First-principles data

According to ωB97M-V/SMD//B3LYP-D4, the cleavage of the Si–O bond by aqueous HF2⁻ in the Si(OSiH3)F2-OSiH3 cluster model of SiO2 (4 extra explicit H2O, [etchant] = 1 M, associative pathway) (remark: this method missed its lab check) has an electronic energy change from the isolated reactants to intermediate 3 (adduct) of -90.5 kJ/mol, an E_elec rel. to isolated reactants (TS4, Si-O breaking) of -71.0 kJ/mol and a relative electronic energy of the product complex (separated reactants set to zero) of -83.5 kJ/mol.